At the r2SCAN, with faces that PET-OMat relaxed and DFT didn't level, Zr₂N₂Se in P-3m1 shows a formation energy ΔE_f of a 5 nm nanocrystal, based on slabs optimized with a machine-learning force field alone of -1.767 eV per atom.
At the PBE level, a Σ5(310) V boundary containing B solute shows a segregation energy E_seg of -2.77 eV per solute, a Rice–Wang embrittling potency of -1.52 eV per solute, an E_seg (weakest-bound solute) of -2.77 eV and a grain-boundary expansion e_GB of 0.343 Å.
According to BEEF-vdW, H at an interstitial site in BaSrAl₆ in Amm2 has a binding energy E_b of one inserted H atom of 0.35 eV, a ΔV_rel(H_i) of -0.8 Å³ and a change in total cell magnetisation on addition of one hydrogen atom of 0.00 μB.
At the r2SCAN level, ZrTiAs in I4/mmm shows a magnetic moment of 0.00 μB per atom.